Calculations on TaNa₃O₄ (space group P4₁22) with r²SCAN yield a formation energy per atom of -2.5 eV atom⁻¹.
With r2SCAN+rVV10, we obtain for CaF₂ (space group P4₂/mnm) (treated as non-magnetic) a formation energy per atom of -4.2 eV atom⁻¹. Experiment gives CaF2 (fluorite, Fm-3m) a formation enthalpy of -1214 kJ/mol (298 K).
Calculations on Mn₁₇Mg₁₃O₄₈ (space group P1̄) with r2SCAN+U yield a formation energy per atom of -2.1 eV atom⁻¹.
Calculations on BiScS3 (space group Fddd) with r2SCAN+rVV10 yield a formation energy per atom of -1.3 eV atom⁻¹.
Calculations on InBi₄Se₇ (space group P3̄m1) with rev-vdW-DF2 yield a formation energy per atom of -0.4 eV atom⁻¹.
With r2SCANh, we obtain for BiAuO2 (space group Cmcm) a formation energy per atom of -0.7 eV atom⁻¹.
Calculations on CdMg₂S₃ (space group P3̄m1) with r²SCAN yield a formation energy per atom of -1.3 eV atom⁻¹.
With r²SCAN, we obtain for Co₃NiGe₆Te₆ (space group R3̄) a formation energy per atom of -0.1 eV atom⁻¹.
Calculations on Nb₈Rb₃O₁₂ (space group I4mm) with r²SCAN yield a formation energy per atom of -2.3 eV atom⁻¹.
With r²SCAN, we obtain for ZrScKO₄ (space group P4̄2₁m) a formation energy per atom of -3.3 eV atom⁻¹.
Calculations on Al₄BeB₂O₁₀ (space group P1̄) with r²SCAN yield a formation energy per atom of -3.0 eV atom⁻¹.
Calculations on SrV₂O₁₀As₂ (space group P2₁2₁2₁) with r2SCAN+U yield a formation energy per atom of -2.2 eV atom⁻¹.